[transition-state theory on RPBE with r²SCAN+rVV10's prefactor] one adsorbed Cu atom at a B-type step (triangular microfacet) of Cu(111) with an alternating Cu–Ni step edge (remark: the same calculation in r2SCAN+rVV10 missed its lab check on barriers; the added element's arrangement is assumed; only a scale, as the barrier is under 3 kT): terrace diffusion hop rate per path at 25 °C = 1.5e+11 s⁻¹, terrace diffusion hop rate per path at 100 °C = 2.6e+11 s⁻¹, terrace diffusion hop rate per path at 250 °C = 4.6e+11 s⁻¹, terrace diffusion hop rate per path at 400 °C = 6.3e+11 s⁻¹